DFT results

Compound, Symmetry, Method, Calculated band gap [eV]
Rb2AgNp3S8, P1, r2SCAN+rVV10, 0.39
BaTiSeS2, P4/mmm, hybrid DFT (HSE06), 0.22
C22H24O6S2, P-1, hybrid DFT (HSE06), 4.43
CsSbO(OH)4, P-1, GW (G0W0@r2SCAN), 6.74
Ag5OF5, C2/m, DFT (r2SCAN), 0.00
Ba4PbBr3, I4/mmm, r2SCAN+rVV10, 0.00
RbScVBr6, P-31c, hybrid DFT (HSE06), 3.25
Li2FePuO6, R3, r2SCAN+U, 1.36